DFT results

1. NaMoO₂ (No. 194), temperature: 300: Boltzmann equation in PET-OMat, on a structure that the potential relaxed and DFT didn't (remark: without scattering by spins) lattice thermal conductivity along b at 300 K by the Boltzmann equation in a learned potential 19.30 W/(m K), lattice thermal conductivity along c at 300 K by the Boltzmann equation in a learned potential 2.95 W/(m K)
2. Ba4Pd6Sb17 (I-43m), (321) surface: DFT (r2SCAN) (remark: perhaps lowered by a distortion) surface energy 0.12 J/m2